Simulation summary

We ran ωB97X-D3(BJ) on the product-complex minimum on the gas-phase potential energy surface for the protolysis ZrH2Cl2 + H2 → ZrH3Cl + HCl (singlet) and found that its Zr-Cl distance (bond that the reaction breaks) is 2.77 Å, its Zr-Cl Mayer bond order (bond that the reaction breaks) is 0.32, its H-H distance (bond that the reaction breaks) is 3.06 Å, its H-H Mayer bond order (bond that the reaction breaks) is 0.00, its Zr-H distance (bond that the reaction forms) is 1.85 Å and its Zr-H Mayer bond order (bond that the reaction forms) is 0.97.